First-principles data

AlPSe$_4$ (space group I-4) by SCAN => formation energy -0.46 eV per atom
rock-salt BaO (space group Fm-3m) by DFT (PBEsol) => formation energy -2.64 eV per atom [observed: formation enthalpy -558.1 kJ/mol (cubic, 293 K)]
BGaInN$_3$ (space group Imm2) by PET-OMat-S (machine-learned potential) => formation energy -0.14 eV per atom
C$_2$Os (space group Pmmn) by DFT-LDA (remark: doubtful: it includes the strain energy of another functional's geometry) => formation energy 1.03 eV per atom
GaRu$_2$Ti (space group P4/mmm) by PET-OMat-S (machine-learned potential) => formation energy -0.58 eV per atom
D022 TaNi3 (space group I4/mmm) by vdW-DF2 (remark: doubtful: it includes the strain energy of another functional's geometry) => formation energy -0.26 eV per atom
BAlNP (space group Pmm2) by DFT (PBEsol) => formation energy -0.41 eV per atom
KSbSn (space group P6$_3$mc) by DFT-LDA => formation energy -0.36 eV per atom
NiAs-type CuSn by DFT (PBEsol) => formation energy -0.07 eV per atom
LiMg$_7$ (space group P-6m2) by DFT (PBEsol) => formation energy -0.02 eV per atom
AlBPSb (space group P3m1) by LAK => formation energy -0.15 eV per atom
N$_2$TaZr (space group P-6m2) by PET-OMat-S (machine-learned potential) => formation energy -1.45 eV per atom
N$_4$NbZr$_3$ (space group P4/mmm) by PET-OMat-S (machine-learned potential) => formation energy -1.60 eV per atom
GaInN$_2$ (space group P-4m2) by DFT (PBEsol) => formation energy -0.27 eV per atom
L1₂-ordered AgPt$_3$ by MACE-MPA-0 (machine-learned potential) => formation energy 0.06 eV per atom
HfTaNb2N4 (space group P-6m2) by DFT (PBEsol) => formation energy -1.42 eV per atom
MoNb (space group Pm-3m) by DFT (PBEsol) => formation energy -0.13 eV per atom
YNi2P2 (space group I4/mmm) by DFT (r2SCAN) => formation energy -1.10 eV per atom
ZrScNi4Si4 (space group Cmmm) by DFT (r2SCAN) (remark: doubtful: it includes the strain energy of another functional's geometry) => formation energy -0.83 eV per atom
LiPSn (space group P4/nmm) by DFT (r2SCAN) => formation energy -0.10 eV per atom
Al$_2$NP (space group P3m1) by revTPSS (remark: doubtful: it includes the strain energy of another functional's geometry) => formation energy -0.68 eV per atom
AlBGaP$_3$ (space group P3m1) by DFT (PBE) (remark: doubtful: it includes the strain energy of another functional's geometry) => formation energy -0.23 eV per atom
GePd$_2$Si (space group Pmm2) by DFT (PBEsol) => formation energy -0.51 eV per atom
Ba$_3$PbSe$_4$ (space group Pm-3m) by DFT (PBE) => formation energy -1.69 eV per atom